{"formula": "intermetallic MnAuSn", "sg": "F-43m", "xc": "r²SCAN", "bulk elastic modulus [GPa]": 91}
{"formula": "hafnium nitride Hf4N5", "sg": "R-3m", "xc": "r²SCAN", "cell volume per atom [Å³/atom]": 11.9}